Computed values

transition-state theory on r2SCAN+rVV10 predicts that tricarbonyl(1,3-cyclohexadiene)ruthenium adsorbed on a full inhibitor layer of acetylacetone (enol) (bound by Hacac → C5H7O2* + ½ H2; 2.5 per nm²) on bare Ru(0001) surface (1.57 nm² supercell) (remark: not checked against measurements; with estimated vibrations) has an activation energy of non-dissociative desorption at 250 °C (Arrhenius) of 0.68 eV, a log10(ν_des / s⁻¹) for desorption of the intact molecule at 250 °C of 18.1, a log10(k_des/s⁻¹) for molecular desorption at 150 °C of 10.0, a log10(k_des/s⁻¹) for molecular desorption at 250 °C of 11.5 and a log10(k_des/s⁻¹) for molecular desorption at 350 °C of 12.6.
transition-state theory on optB88-vdW//r2SCAN+rVV10 predicts that (2,4-dimethylpentadienyl)(ethylcyclopentadienyl)ruthenium adsorbed on a full inhibitor layer of butanal (bound by butanal → C4H7O* + ½ H2; 5.6 per nm²), less one molecule per cell, on clean (100) surface of TiN (1.78 nm² supercell) (remark: not checked against measurements; with estimated vibrations) has an activation energy of non-dissociative desorption at 250 °C (Arrhenius) of 0.82 eV, a log10(k_des/s⁻¹) for molecular desorption at 150 °C of 9.1, a log10(k_des/s⁻¹) for molecular desorption at 250 °C of 11.0 and a log10(k_des/s⁻¹) for molecular desorption at 350 °C of 12.2.
transition-state theory on r2SCAN+rVV10 predicts that MoCl5 adsorbed on a full inhibitor layer of butanethiol (bound by BuSH → C4H9S* + H*; 0.7 per nm²) on SiO2 (amorphous, dried, strained exposed Si, 1.4 free OH/nm²) (1.45 nm² supercell) (remark: not checked against measurements; one patch of a glass that a learned potential made; the slab has a lower form; with estimated vibrations) has an activation energy of non-dissociative desorption at 400 °C (Arrhenius) of 0.87 eV, a log10(ν_des / s⁻¹) for desorption of the intact molecule at 400 °C of 18.5, a log10(k_des/s⁻¹) for molecular desorption at 250 °C of 10.0, a log10(k_des/s⁻¹) for molecular desorption at 400 °C of 11.9 and a log10(k_des/s⁻¹) for molecular desorption at 550 °C of 13.1.
transition-state theory on HSE06-D3(BJ)//r2SCAN+rVV10 gives RuO4 adsorbed on a full inhibitor layer of acetylacetone (enol) (bound by Hacac + NH2* → C5H7O2* + NH3; 3.4 per nm²) on NH2/NH-terminated amorphous Si3N4 (4.3 NH2/nm², 4.3 NH/nm²) (1.16 nm² supercell) (remark: not checked against measurements; one patch of a glass that a learned potential made; the slab has a lower form; with estimated vibrations) an activation energy of non-dissociative desorption at 250 °C (Arrhenius) of 0.29 eV, a log10(k_des/s⁻¹) for molecular desorption at 150 °C of 11.9, a log10(k_des/s⁻¹) for molecular desorption at 250 °C of 12.6 and a log10(k_des/s⁻¹) for molecular desorption at 350 °C of 13.0.
transition-state theory on ωB97M-V//r2SCAN+rVV10 gives hexamethyldisilazane adsorbed on a-HfO2 with a surface OH coverage of 6.7 per nm² (1.19 nm² supercell) (remark: not checked against measurements; one patch of a glass that a learned potential made) an activation energy of non-dissociative desorption at 250 °C (Arrhenius) of 1.04 eV, a log10(k_des/s⁻¹) for molecular desorption at 150 °C of 6.6, a log10(k_des/s⁻¹) for molecular desorption at 250 °C of 9.0, a log10(k_des/s⁻¹) for molecular desorption at 350 °C of 10.6 and a log10(k_des/s⁻¹) for molecular desorption at 450 °C of 11.7.
transition-state theory on optB88-vdW//r2SCAN+rVV10 predicts that tetrakis(ethylmethylamido)hafnium adsorbed on a full inhibitor layer of bis(dimethylamino)dimethylsilane (bound by SiMe2(NMe2)2 → SiC4H12N* + C2H6N*; 1.3 per nm²), less one molecule per cell, on bare W(110) surface (1.48 nm² supercell) (remark: not checked against measurements; with estimated vibrations) has an activation energy of non-dissociative desorption at 250 °C (Arrhenius) of 1.95 eV, a log10(k_des/s⁻¹) for molecular desorption at 150 °C of 0.9, a log10(k_des/s⁻¹) for molecular desorption at 250 °C of 5.3 and a log10(k_des/s⁻¹) for molecular desorption at 350 °C of 8.3.
transition-state theory on rev-vdW-DF2//r2SCAN+rVV10 predicts that tricarbonyl(cycloheptatriene)molybdenum adsorbed on a full inhibitor layer of (dimethylamino)trimethylsilane (bound by SiMe3(NMe2) + H* → SiC3H9* + C2H7N; 2.7 per nm²) on amorphous Al2O3 with 7.2 OH per nm² (1.11 nm² cell) (remark: not checked against measurements; one patch of a glass that a learned potential made; the slab has a lower form; with estimated vibrations) has an activation energy of non-dissociative desorption at 250 °C (Arrhenius) of 0.60 eV, a log10(k_des/s⁻¹) for molecular desorption at 150 °C of 10.8, a log10(k_des/s⁻¹) for molecular desorption at 250 °C of 12.2 and a log10(k_des/s⁻¹) for molecular desorption at 350 °C of 13.1.